PBEsol gives TaMn2AlB4 (Pmmm) a density of states within about 0.2 eV of the Fermi level of 0.530 states/eV per atom, a spin polarisation near the Fermi level of 39.40 %, a shear modulus (Hill average) of 169.0 GPa, a Young's modulus (Hill average) of 406.9 GPa, a largest spin moment on one atom of 0.906 μB and a Poisson's ratio (Hill average) of 0.204.

LDA gives tetragonal Ni1 Sc4 (I4/m) a density of states within about 0.2 eV of the Fermi level of 1.325 states/eV per atom.

AM05+SOC predicts that Mo3Co3Pt2 (Pmm2) has a density of states within about 0.2 eV of the Fermi level of 1.065 states/eV per atom, a largest spin moment on one atom of 1.640 μB and a largest orbital moment on one atom, in size of 0.062 μB.

r2SCAN predicts that orthorhombic Cu2 Nb1 (Immm) has a density of states within about 0.2 eV of the Fermi level of 0.424 states/eV per atom and a mean Fermi velocity of 4.410 10⁵ m/s.

vdW-DF gives Zr2WSi2 (P4/mbm) (+2.4% biaxial strain in the (001) plane) a density of states within about 0.2 eV of the Fermi level of 0.368 states/eV per atom, an energy relative to the unstrained cell of 18.74 meV/atom and a mean in-plane stress, positive in tension of 6.790 GPa.

vdW-DF-cx predicts that Fe5IrSi2 (P-4m2) has a density of states within about 0.2 eV of the Fermi level of 0.573 states/eV per atom, a spin polarisation near the Fermi level of -1.96 % and a largest spin moment on one atom of 2.554 μB.

PBEsol predicts that tetragonal Cd2 S2 Se1 Te1 Zn2 (P4/mmm) has a density of states within about 0.2 eV of the Fermi level of 0.279 states/eV per atom.

r2SCAN gives tetragonal Cd1 Pb2 Te3 (I4/mmm) a density of states within about 0.2 eV of the Fermi level of 0.132 states/eV per atom.

WC gives cubic Mg2 N1 Y6 (Fm-3m) a density of states within about 0.2 eV of the Fermi level of 1.180 states/eV per atom.

r2SCAN gives trigonal Al3 Co4 Nb2 (P-3m1) a density of states within about 0.2 eV of the Fermi level of 0.433 states/eV per atom, a spin polarisation near the Fermi level of 26.83 %, a shear modulus (Hill average) of 85.69 GPa, a Young's modulus (Hill average) of 221.2 GPa, an elastic constant C11 of 309.9 GPa and an elastic constant C12 of 108.0 GPa.

LAK predicts that rhombohedral B2 Cr1 (R-3m) (biaxial ε∥ = +2.4%, (10-10) plane) has a density of states within about 0.2 eV of the Fermi level of 0.371 states/eV per atom.

LAK predicts that hexagonal Ir3 La1 Ni2 (P6/mmm) has a density of states within about 0.2 eV of the Fermi level of 0.797 states/eV per atom.

HSE06 predicts that cubic Co1 Ru2 Si1 (F-43m) (cell parameters taken from Fe2CoSi) has a density of states within about 0.2 eV of the Fermi level of 0.393 states/eV per atom, a spin polarisation near the Fermi level of -1.02 % and a largest spin moment on one atom of 1.821 μB.

TM predicts that trigonal Ag1 Co1 Ru1 (P3m1) (cell parameters taken from RuIrCo) has a density of states within about 0.2 eV of the Fermi level of 0.832 states/eV per atom, a spin polarisation near the Fermi level of -19.63 % and a largest spin moment on one atom of 1.767 μB.

rMS-RPBEl predicts that CaPdP (P63/mmc) (+2% biaxial strain in the (10-10) plane, other dimensions held) has a density of states within about 0.2 eV of the Fermi level of 0.556 states/eV per atom, an energy relative to the unstrained cell of 8.766 meV/atom and a mean in-plane stress, positive in tension of 3.295 GPa.

r²SCAN+rVV10 gives trigonal Hf1 Nb1 Se2 Te2 (P3m1) a density of states within about 0.2 eV of the Fermi level of 0.517 states/eV per atom.

PBEsol predicts that PtPd3Ge2Si2 (P4mm) has a density of states within about 0.2 eV of the Fermi level of 0.273 states/eV per atom.

r2SCAN gives rhombohedral Cu1 Ge1 Mn2 O6 (R3) a density of states within about 0.2 eV of the Fermi level of 0.523 states/eV per atom, a spin polarisation near the Fermi level of 100 % and a largest spin moment on one atom of 4.203 μB.

LDA predicts that orthorhombic Ag1 Co1 W2 (Pmm2) (pressure: 4 GPa) has a density of states within about 0.2 eV of the Fermi level of 0.822 states/eV per atom and a mean Fermi velocity of 3.285 10⁵ m/s.

HSE06 gives cubic Au3 V1 (Pm-3m) (cell parameters taken from VPt3) a density of states within about 0.2 eV of the Fermi level of 0.388 states/eV per atom, a spin polarisation near the Fermi level of 4.99 %, an elastic constant C44 of 76.88 GPa and a largest spin moment on one atom of 2.675 μB.

mBEEF gives orthorhombic Ir1 Ni5 Ta1 Ti1 (Pmm2) (biaxial ε∥ = -1%, (010) plane) (remark: doubtful: the average over energy may be far from the value at the Fermi level itself, and can even change the other way) a density of states within about 0.2 eV of the Fermi level of 0.325 states/eV per atom.

HSEsol predicts that rhombohedral Co2 Fe1 Ni2 (R3m) (remark: doubtful: the run may have ended in a false, metastable or unconverged electronic or spin state) has a density of states within about 0.2 eV of the Fermi level of 0.496 states/eV per atom, a spin polarisation near the Fermi level of -60.44 % and a largest spin moment on one atom of 3.063 μB.

HSE12s gives orthorhombic Fe2 Re1 Si3 (Cmmm) a density of states within about 0.2 eV of the Fermi level of 0.295 states/eV per atom, a spin polarisation near the Fermi level of -2.60 % and a largest spin moment on one atom of 2.889 μB.

PBEsol gives Dy3Li3Si2Ge (P-62m) a density of states within about 0.2 eV of the Fermi level of 2.647 states/eV per atom, a spin polarisation near the Fermi level of -89.26 % and a largest spin moment on one atom of 4.770 μB.